Simulation summary

Q: What does r²SCAN+rVV10 give for GePTe (Pnna, #52)?
A: The energy above the convex hull is 45 meV per atom, the E_coh is 3.37 eV/atom, the ρ is 4.43 g/cm^3 and the ΔEf with SOC is 0.001 eV/atom.